{"compound": "surface dissociation step H2(ad) → 2 H(ad) on rhodium(111) with a pre-existing iodine coverage of 6.0 atoms per nm²", "system": "supercell area of 1.01 nm²", "method": "rev-vdW-DF2", "remark": "not checked against measurements", "reaction energy (each species adsorbed separately) [eV]": -0.34}
{"compound": "hydroxylated (101) face of α-cristobalite (SiO2) bearing 4.9 Q³ silanols per nm²", "system": "etch step (*O)2SiF2 + MeOH(g) → (*O)SiF2(OCH3) + *OH (MeOH breaking the Si-O back bond; once the site has reacted with 1 HF), cell area 1.63 nm²", "method": "rev-vdW-DF2//r²SCAN+rVV10", "remark": "r2SCAN+rVV10 missed its lab check on barriers; a higher saddle may lie on the way", "activation barrier (from the adsorbed state) [eV]": 1.20, "transition-state energy (relative to the separated reactants) [eV]": 0.44, "reverse barrier [eV]": 0.47}